Tl-2212 (Tl2Ba2CaCu2O8) by r2SCAN+U -> density of states at the Fermi energy including spin-orbit interaction 0.07 per eV per atom
hexagonal K3Bi in P63/mmc by r2SCAN+rVV10 -> formation energy -0.51 eV/atom [experiment: formation enthalpy -226.4 kJ/mol]
Y7S8 in Fm-3m by r²SCAN -> mean imaginary part of the interband dielectric function from 800 to 2500 nm 5.2
WPd6In in P4/mmm, no. 123 by r²SCAN -> m(W) 0.47 Bohr magnetons